Simulation summary

formula  system  theory  nearest-neighbour distance from the molecule's H to surface Ti [Å]  greatest lengthening of any hydrogen–hydrogen bond in the molecule upon adsorption [%]  Q_Bader(adsorbate) [e]
bare TiN(100)  H2 adsorbed on a full inhibitor layer of butylamine (bound by BuNH2 → C4H10N* + ½ H2; 5.6 per nm²), 1.78 nm² cell  r²SCAN+rVV10  2.14  3  -0.02